DFT results

r²SCAN predicts that Nb on Hf's site next to Sn on Hf's site in monoclinic HfO2 [P21/c] (in its lowest form at each charge) (remark: its two charges lie on unlike sites or axes; not checked against measurements) has a charge-state transition level (2-/0) referenced to the VBM of 3.76 eV, a pressure coefficient of ε(0/-2) − EV of 44 meV/GPa and a pressure coefficient of the depth of the (0/-2) charge transition level below the conduction band edge of -39 meV/GPa. DD-r²SCAN gives a Cu dopant on an Al site in alpha-aluminum(III) oxide [R3̄c] (total magnetic moment 1 μB for q = -1 and 0 μB for q = -2) a charge-state transition level (2-/-) referenced to the VBM of 6.48 eV and a charge-state transition level (2-/-) under the CBM of 3.67 eV.